Calculated properties

Within r2SCAN+rVV10//rev-vdW-DF2, AlH(CH3)Cl adsorbate on Ni2Al3(10-11), Al-terminated (remark: the same calculation in rev-vdW-DF2 missed its lab check on binding energies) is found to have a Gibbs adsorption energy within the harmonic approximation at 200 °C and 10 Pa of -1.10 eV, a Gibbs adsorption energy within the harmonic approximation at 300 °C and 10 Pa of -0.83 eV and a Gibbs adsorption energy within the harmonic approximation at 400 °C and 10 Pa of -0.56 eV.
Within optB88-vdW//rev-vdW-DF2, atomic I adsorbed on Al/Cu-terminated θ-CuAl2(101) (remark: the same calculation in rev-vdW-DF2 missed its lab check on binding energies) is found to have a Gibbs adsorption energy within the harmonic approximation at 200 °C and 10 Pa of -1.87 eV, a Gibbs adsorption energy within the harmonic approximation at 300 °C and 10 Pa of -1.66 eV and a Gibbs adsorption energy within the harmonic approximation at 400 °C and 10 Pa of -1.46 eV.
Within optB88-vdW//rev-vdW-DF2, Al-terminated NiAl(100) with adsorbed Al(CH3CH(CH2)CH3)2(CH2CHCH2) (remark: the same calculation in rev-vdW-DF2 missed its lab check on binding energies) is found to have a Gibbs adsorption energy within the harmonic approximation at 200 °C and 10 Pa of -1.74 eV, a Gibbs adsorption energy within the harmonic approximation at 300 °C and 10 Pa of -1.42 eV and a Gibbs adsorption energy within the harmonic approximation at 400 °C and 10 Pa of -1.11 eV.
Within optB88-vdW//rev-vdW-DF2, AlCp adsorbed on Al-terminated D023-ZrAl3(110) (remark: the same calculation in rev-vdW-DF2 missed its lab check on binding energies) is found to have a Gibbs adsorption energy within the harmonic approximation at 200 °C and 10 Pa of -0.48 eV, a Gibbs adsorption energy within the harmonic approximation at 300 °C and 10 Pa of -0.24 eV and a Gibbs adsorption energy within the harmonic approximation at 400 °C and 10 Pa of -0.01 eV.
Within RPBE//rev-vdW-DF2, HBr adsorbed on Si/Ti-terminated C54-TiSi2(131) (axes a < b < c) (remark: the same calculation in rev-vdW-DF2 missed its lab check on binding energies; some starts fell apart, so it may be short-lived) is found to have a Gibbs adsorption energy within the harmonic approximation at 200 °C and 10 Pa of 0.78 eV, a Gibbs adsorption energy within the harmonic approximation at 300 °C and 10 Pa of 0.99 eV and a Gibbs adsorption energy within the harmonic approximation at 400 °C and 10 Pa of 1.19 eV.